[MGGAC] hexagonal YHBrI (space group P63mc), +2% uniaxial strain along [0001]: computed minimum vertical band gap = 4.133 eV
[DFT (r2SCAN)] trigonal ordered Zn0.75Cd0.25As2 (space group P-3m1): E_f = 0.11 eV atom⁻¹